- monoclinic GaAl3N3P in Cm, Si(Ga) center, 1 of 4 replaced: HSE calculated gap between filled and empty levels 0.000 eV